Formula	Space group	System	Functional	Remark	Substitution energy [eV]
MoSi2-type Au2Al	I4/mmm	Cr substituting for Al, 1 in 9	MACE-MPA-0 (machine-learned potential)	-	1.1
ordered Ga0.25Al0.75P0.25As0.75	Pmm2	Hg-on-Ga substitution, 1 in 4	r²SCAN+D3(BJ)-ATM	doubtful	2.0
HfNAt	-	P-on-N substitution in a sheet, 1 in 8	DFT-HSE06	doubtful: it includes the strain energy of another functional's geometry	3.3
PdTl2F6	Fm-3m	In-on-Tl substitution, 1 in 8	DFT-HSE06	doubtful: it includes the strain energy of another functional's geometry	0.6
Y5Ag2In	I4/mcm	Mg-on-In substitution, 1 in 4	SOGGA	doubtful: it includes the strain energy of another functional's geometry	1.3
MgPb2SnS4	P-1	Zn-on-Mg substitution, 1 in 4	PET-MAD-S 1.6 (machine-learned potential)	doubtful: the cells may differ in a second way, such as a distortion that only some of them made, so their differences needn't come from the stated change	1.7
FePtPdCu	I-4m2	Pb-on-Pd substitution, 1 in 8	r²SCAN+rVV10	doubtful: it includes the strain energy of another functional's geometry	1.8
C15 NbCo2	Fd-3m	As-on-Co substitution, 1 in 16	r²SCAN+rVV10	-	-1.5
SrYIr4	F-43m	La-on-Sr substitution, 1 in 4	DFT (LDA)	-	-1.2
Ti2VMo2	R-3m	Hf-on-Ti substitution, 1 in 14	DFT-HSE06	-	0.5
Ca2Pd3Sb	P63/mmc	Sn-on-Sb substitution, 1 in 6	PET-OMAD-S (machine-learned potential)	-	0.2
Y2Pt3ZnGa4	C222	Ni-on-Pt substitution (4-fold site), 1 in 9	DFT-HSE06	-	1.3